Calculated properties

Formula	Case	Method	Remark	μ_Ti in the PAW sphere at defect charge state q = +2 [μ_B]	μ_Ti in the PAW sphere at defect charge state q = +1 [μ_B]
polar orthorhombic zirconium oxide	Ti interstitial	r2SCAN meta-GGA	the spin is unsure; a lower state may be missing	1.18	0.62